We ran DD-PBE0 on HSE06 geometries on the O-Si pair (O_i–Si_La) in hexagonal La2O3 (charge 0, spin 1/2, about C1 symmetry, nucleus: La with 8 O at 2.40 to 2.80 Å, 2.79 Å from the atom with the most spin, mean of 2 alike) (remark: this charge is never the stable one; the isotropic part lacks core polarization) and found that its isotropic part of the ¹³⁹La hyperfine tensor is -18.3 MHz and its ¹³⁹La dipolar hyperfine term A_dip (A∥ = A_iso + 2A_dip) is -1.42 MHz.